Simulation summary

Q: What does DFT-LDA give for AlN with 8.33% cation-site In doping in the layered-hexagonal (h-BN-type) phase, layers held planar (epitaxially strained to the (0001) plane of the wurtzite phase at +3% biaxial strain, single Al₄₄In₄N₄₈ SQS) (remark: not checked against measurements)?
A: The lattice constant a is 3.215 Å and the lattice constant c is 4.323 Å.

Task: estimate the RPBE//rev-vdW-DF2 result for the reaction Ru(dmpd)* + H* → Ru* + Hdmpd* on Ru(10-15) (Hdmpd: 2,4-dimethyl-1,3-pentadiene, dmpd: 2,4-dimethylpentadienyl) (remark: the saddle is only one stage's, and another may be higher; DFT didn't follow the whole path).
Answer: activation barrier from the separately adsorbed reactants 1.32 eV

Q: What does r²SCAN+rVV10 with HSE06 band edges give for a P_In center in ordered In₀.₇₅Al₀.₂₅As in P-43m, #215 (chemically ordered alloy)?
A: The zero phonon line (hole capture at charge +1) is 0.58 eV, the relaxation energy (hole capture at charge +1) is 0.19 eV, the mean phonon energy (hole capture at charge +1) is 24 meV, the lower bound on the Huang Rhys factor (hole capture at charge +1) is 8.0, the classical barrier to nonradiative capture (hole capture at charge +1) is 0.20 eV and the emission width at 300 K (hole capture at charge +1) is 0.24 eV.

Q: What does HSE06-D3(BJ)//r²SCAN+rVV10 give for an inhibitor layer of ethanol (bound by EtOH + OH* → C2H5O* + H2O) on amorphous HfO₂ with 6.7 OH/nm² (1.19 nm² supercell) (remark: r2SCAN+rVV10 missed its lab check on layers' densities and losses; one patch of a glass that a learned potential made)?
A: The reaction energy per added molecule (from 0 to 0.8 per nm²) is -0.18 eV, the reaction energy per added molecule (from 0.8 to 1.7 per nm²) is -0.28 eV, the reaction energy per added molecule (from 1.7 to 2.5 per nm²) is -0.17 eV, the reaction energy per added molecule (from 2.5 to 3.3 per nm²) is -0.16 eV, the reaction energy per added molecule (from 3.3 to 4.2 per nm²) is -0.10 eV and the reaction energy per added molecule (from 4.2 to 5 per nm²) is -0.17 eV.

Q: What does rev-vdW-DF2 give for N₂H₄* → 2 NH₂* on Cp-precovered Mo(110) (2.3 Cp/nm²) (surface cell area 1.75 nm²) (remark: not checked against measurements)?
A: The reaction energy (each species adsorbed separately) is -2.84 eV.

Q: What does DFT (r2SCAN) give for an O atom (neighbours Zn at 1.94 Å (which has 4 O), Zn at 1.95 Å (4 O), In at 2.19 Å (6 O), In at 2.23 Å (6 O); 4.45 Å from the defect) at interstitial H (charge 0; as H on metal; nearest metals Zn at 1.7 Å, In at 1.8 Å, Zn at 2.7 Å, Ga at 3.3 Å and In at 3.4 Å) in a-In–Ga–Zn–O with cation ratio In:Ga:Zn = 1:1:2 (remark: a learned potential made the glass; the structure isn't a minimum in HSE06; this form is never the stable one in HSE06)?
A: The net s spin on the atom (in its PAW sphere) is 0.002 electrons and the net p spin on the atom (in its PAW sphere) is 0.101 electrons.

Task: estimate the RPBE//rev-vdW-DF2 result for the reaction Sc(CH3NC(CH3)NCH2)* → Sc* + CH3NC(CH3)NCH2* on Al/Sc-terminated Al3Sc(111) precovered with 12.1 N per nm² (surface cell area 1.16 nm²) (remark: the layer has a lower arrangement that the search missed; the surface itself rearranges; counts from the reactant's rearranged layer; the top may be too high, as its layer is in a higher form than the reactant's; may include a further rebuilding of the surface; only an estimate, as no saddle converged; it binds differently on the clean surface; the clean surface's value is doubtful).
Answer: energy of the transition state less that on the clean surface, both relative to the gas -2.35 eV

Task: estimate the r²SCAN ΔSCF on r²SCAN+rVV10 geometries result for a surface Al atom (bonded to 4 O, and to O of the adsorbate; 1.8 Å below the adsorbate-free surface's top heavy atom) beside reacted CF3COOH (split into C2F3O2 (on Al) and H (on O)) on amorphous Al₂O₃ with 7.2 OH groups/nm² (adsorption density 0.90 nm⁻²) (remark: its lab check passed, but had no case like this; one small patch, and a learned potential made the glass; the surface is metastable, as it has a lower form; its calibration, in a metal, may not carry over; other products may be lower).
Answer: core-level Al 2p3/2 binding energy (from the vacuum level of the adsorbate-free surface, calibrated to one measured line) 79.70 eV

Q: What does rev-vdW-DF2 give for an ordered monolayer of the aminosilane C16H34F3NSi (O-H* + R-SiMe2(NMe2) → O-SiMe2R* + HNMe2, R = 12,12,12-trifluorododecyl) on α-quartz SiO₂(0001) surface with a geminal silanol density of 9.7 nm⁻² (packing density 2.44 molecules/nm², 2 per supercell) (remark: this kind of calculation missed its lab check; such tilts were far too large)?
A: The mean tilt of the tails from the surface normal is 58.5 degrees.

Task: estimate the DFT (r2SCAN) result for a TaN(001)/a-Al₂O₃/TaN(001) stack with 4.8 × 10¹⁴ cm⁻² of additional O (interface (1)) (remark: one small model of the interface).
Answer: areal density of N-Al bonds from electrode to oxide 0.8 per nm², mean length of N-Al bonds from electrode to oxide 1.98 Å, areal density of Ta-O bonds from electrode to oxide 10.3 per nm² and mean length of Ta-O bonds from electrode to oxide 1.95 Å

Task: estimate the CCSD(T)//ωB97X-D3(BJ) result for the gas-phase dissociative ionization e⁻ + SnOBr2 → SnOBr + Br⁺ + 2 e⁻ (remark: not checked against measurements).
Answer: thermochemical threshold energy at 0 K 14.14 eV

Task: estimate the DFT-LDA result for P21/c monoclinic HfO₂ doped with Zr on 75% of cation sites, dopants filling adjacent cation planes in turn, planes normal to b of the polar phase (Zr₂₄Hf₈O₆₄ supercell, cell shape and volume relaxed to zero stress) (remark: not checked against measurements).
Answer: mean optical permittivity 5.22